Calculated properties

MoYN2(111) surface in Pnma | r²SCAN | E_vac − EF: 3.44 eV
Ti8Si(40-3) surface in C2/m | PBEsol | E_vac − EF: 3.93 eV
Y5Sb3 in P63/mcm, (10-12) surface | r²SCAN | E_vac − EF: 3.26 eV
Sn3Y5(11-22) surface in P63/mcm | r²SCAN | E_vac − EF: 3.54 eV
Nb8Ta7HfC16(031) surface in P-1 | r²SCAN | E_vac − EF: 3.57 eV
Pt4RbSi4(310) surface in I4/m | r²SCAN | E_vac − EF: 3.70 eV
anti-CdI2-type Ti2O in P-3m1, (0001) surface | PBEsol | E_vac − EF: 4.43 eV
Fe5Si(01-11) surface in P-3m1 | r²SCAN | E_vac − EF: 4.00 eV
NiY2S(010) surface in Cmcm, no spin | r²SCAN | E_vac − EF: 2.80 eV
Y2InGe2 in Cmmm, (150) surface | r²SCAN | E_vac − EF: 3.69 eV
Mo6WNb3(10-2) surface in P21/m | r²SCAN | E_vac − EF: 4.49 eV
BiSnPt2Ba(100) surface in P21/m | r²SCAN+rVV10 | E_vac − EF: 3.79 eV
Al2FeZr6(10-10) surface in P-62m | r²SCAN | E_vac − EF: 3.87 eV
SnMgSr(101) surface in Pnma | r²SCAN | E_vac − EF: 2.62 eV
GaPt(210) surface in P213 | r²SCAN | E_vac − EF: 4.85 eV
Ta11AuN12(01-12) surface in R32 | r²SCAN | E_vac − EF: 4.23 eV